hybrid DFT (HSE06) gives Zn8SSe2Te5 [Pmm2] a computed electronic band gap of 1.69 eV.
vdW-DF-C09 predicts that Sc₂PtCu₂ [I4/mmm, tetragonal] (uniaxial [110] strain of -1.6%) has a density of states within about 0.2 eV of the Fermi energy of 0.392 states/eV per atom.
hybrid DFT (HSE06) predicts that Mn₃Fe₂Ni₂ [Imm2, orthorhombic] (at a pressure of 5 GPa) has a computed electronic band gap of 0.00 eV.
rMS-RPBEl predicts that ZrTaPt₈ [Cmmm, orthorhombic] (remark: doubtful: the k-mesh, or the interpolation on it, may be too coarse) has a density of states within about 0.2 eV of the Fermi energy of 1.189 states/eV per atom.
SCAN+rVV10 predicts that SnMoS₂Se₂ [Pm, monoclinic] (at a pressure of 4 GPa) has a computed electronic band gap of 0.00 eV.
DFT (r2SCAN) predicts that MnNiGa4 [P4/mmm] has a formation enthalpy of -0.24 eV atom⁻¹.
DFT-PBEsol predicts that Ta₃TiRh₄Cu₁₆ [P4̄3m, cubic] (at a pressure of 2 GPa) has a volume per atom of 12.4 Å3/atom.
mBJ predicts that Cs₂NaSbClF₅ [I4mm, tetragonal] has an average electron effective mass of 4.28 m₀.
DFT-PBEsol predicts that Pt₂Pd₅ [C2/m, monoclinic] (+1% biaxial strain parallel to (001)) has a volume per atom of 14.7 Å3/atom.
MACE-MPA-0 (machine-learned potential) predicts that FeGaAl [Pmmm] has a formation enthalpy of -0.25 eV atom⁻¹.
r2SCAN+D3(BJ) predicts that CO₂ [Pbcn, orthorhombic] (-2.25% biaxial strain parallel to (100)) has a lowest zone-center optical phonon frequency (negative if imaginary) of -26.62 cm^-1.
PBEsol+DMFT gives Y₅Mo₂O₁₂ [C2/m, monoclinic] (uniaxial [100] strain of +3%) a maximum PM-phase persistent d-shell moment of 0.342 μB and a largest equal-time local magnetic moment of any d shell of 1.572 μB.